Calculated properties

HSE06 gives monoclinic TiULi₂S₄ in P2/m a calculated least direct gap of 0.98 eV.

HSE06 predicts that rhombohedral Ba₇HfB₆O₁₈ in R-3 has a calculated least direct gap of 6.06 eV, a calculated band gap with spin-orbit coupling of 6.00 eV and a calculated least direct gap with spin-orbit coupling of 6.06 eV.

r2SCAN predicts that orthorhombic ZnRb₂H₄ in Pnma has a calculated least direct gap of 4.63 eV.

r2SCAN predicts that orthorhombic KSF₅ in Pnma has a calculated least direct gap of 5.39 eV.

HSE06 gives monoclinic USc₂Cs₂Te₆ in C2/m a calculated least direct gap of 1.65 eV.

HSE06 gives tetragonal Fe₂Zn₂OTe₃ in P-4m2 a calculated least direct gap of 1.61 eV.

r2SCAN gives orthorhombic Ac₂O₅C in Cmcm a calculated least direct gap of 4.42 eV and a calculated band gap with spin-orbit coupling of 4.22 eV.

HSE06 predicts that Ba2LaWO6 in C2/m has a calculated least direct gap of 1.13 eV.

HSE06 predicts that rhombohedral ZnSnS₂O₈ in R-3 has a calculated least direct gap of 6.07 eV, a calculated band gap with spin-orbit coupling of 5.51 eV and a calculated least direct gap with spin-orbit coupling of 5.98 eV.

HSE06 gives triclinic C₁₇H₁₂ClNO in P-1 a calculated least direct gap of 3.36 eV and a calculated band gap with spin-orbit coupling of 3.32 eV.

HSE06 predicts that rhombohedral BiLuBa₂O₆ in R-3 has a calculated least direct gap of 3.52 eV, a calculated band gap with spin-orbit coupling of 3.38 eV and a calculated least direct gap with spin-orbit coupling of 3.56 eV.

HSE06 gives tetragonal Bi₂Ba₄S in I4/mmm a calculated least direct gap of 1.00 eV, a calculated band gap with spin-orbit coupling of 0.54 eV and a calculated least direct gap with spin-orbit coupling of 0.54 eV.

HSE06 predicts that orthorhombic FeKCl₃ in Pnma has a calculated least direct gap of 3.96 eV.

HSE06 gives rhombohedral ZrSrO₃ in R-3c a calculated least direct gap of 5.37 eV and a calculated band gap with spin-orbit coupling of 5.24 eV.

HSE06 predicts that orthorhombic SnRuMg in Fdd2 has a calculated least direct gap of 1.11 eV, a calculated band gap with spin-orbit coupling of 0.28 eV and a calculated least direct gap with spin-orbit coupling of 1.08 eV.

HSE06 gives triclinic Ag₃CsBr₆ in P1 a calculated least direct gap of 0.23 eV and a calculated band gap with spin-orbit coupling of 0.00 eV.

HSE06 gives Pu3O4Te in P4/mmm a calculated least direct gap of 0.45 eV.

HSE06 predicts that orthorhombic AuYSrSe₃ in Cmcm has a calculated least direct gap of 2.02 eV, a calculated band gap with spin-orbit coupling of 1.93 eV and a calculated least direct gap with spin-orbit coupling of 1.93 eV.

HSE06 predicts that cubic HfTl₂Cl₆ in Fm-3m has a calculated least direct gap of 5.25 eV, a calculated band gap with spin-orbit coupling of 4.90 eV and a calculated least direct gap with spin-orbit coupling of 4.97 eV.

HSE06 gives monoclinic Li₂Cs₂GeCl₆ in C2/m a calculated least direct gap of 4.69 eV and a calculated band gap with spin-orbit coupling of 4.37 eV.

r²SCAN+rVV10 predicts that monoclinic Hg₃GeTe₂F₆ in C2/m has a calculated least direct gap of 2.92 eV and a calculated band gap with spin-orbit coupling of 2.64 eV.

HSE06 predicts that TlSr2TaO6 in P21/c has a calculated least direct gap of 4.14 eV, a calculated band gap with spin-orbit coupling of 3.71 eV and a calculated least direct gap with spin-orbit coupling of 4.14 eV.

HSE06 predicts that tetragonal PdTl₂F₄ in I4/mmm has a calculated least direct gap of 3.51 eV.

HSE06 gives triclinic CeNaCl₄ in P-1 a calculated least direct gap of 4.59 eV.